InNi4Sc (F-43m, No. 216), carbon in an interstitial position
functional: r²SCAN
C–host binding energy for a single guest atom: -1.97 eV
ΔV_rel(C_i): 15.1 Å^3
total magnetic moment of the cell with one extra C atom relative to the pristine cell: 0.00 μ_B